Computed values

According to ωB97X-D3(BJ), the initial complex formed between Mo(OH)₂Cl₂ and H₂O in the gas phase before protolytic cleavage to Mo(OH)₃Cl and HCl (triplet) has a scissile Mo–Cl bond distance of 2.29 angstrom, a molybdenum-chlorine bond order from Mayer analysis for the bond that the reaction breaks of 0.94, a scissile H–O bond distance of 0.97 angstrom, a hydrogen-oxygen bond order from Mayer analysis for the bond that the reaction breaks of 0.95, a Mo–O distance (bond formed in the reaction) of 2.25 angstrom and a molybdenum-oxygen bond order from Mayer analysis for the bond that the reaction forms of 0.34. At the ωB97X-D3(BJ) level, the gas-phase ligand exchange MoO(CH3)2Cl2 + Al(CH3)3 → MoO(CH3)3Cl + Al(CH3)2Cl shows a first reactant's reacting Mo–Cl bond length of 2.27 angstrom, a Mayer bond order of the first reactant's reacting molybdenum–chlorine bond of 1.05, a Hirshfeld charge q_Mo in reactant 1 of 0.80 e, an Al–C interatomic distance for the bond undergoing reaction in the second reactant of 1.96 angstrom, a Mayer bond order (MBO) of the reactive Al–C bond in the second reactant of 1.05 and a Hirshfeld charge of the aluminum atom in the second reactant of 0.59 e. According to ωB97X-D3(BJ), the product complex of the gas-phase abstraction Mo((CH3)3CN)2Cl2 + SiH3 → Mo((CH3)3CN)2Cl + SiH3Cl (doublet) has a scissile Mo–Cl bond distance of 2.61 angstrom, a molybdenum-chlorine bond order from Mayer analysis for the bond that the reaction breaks of 0.34, a Si–Cl distance (bond formed in the reaction) of 2.12 angstrom and a silicon-chlorine bond order from Mayer analysis for the bond that the reaction forms of 0.90.